First-principles data

Within r2SCAN+rVV10, the etch step (*O)SiF3 + HF(g) + H2O(g) → *OH + H2O(g) + SiF4(g) (HF breaking the last Si-O back bond, with H2O as the proton's relay; once the site has reacted with 2 HF) on α-cristobalite SiO2 (101) slab, NH2 coverage 4.9 nm⁻² (1.63 nm² supercell) (remark: this method missed its lab check on barriers; a higher saddle may lie on the way; a lower path may exist; the saddle covers only a later part of the step; the saddle covers only part of the step; the surface is metastable, as it has a lower form) is found to have a reverse barrier from the adsorbed products of 0.28 eV.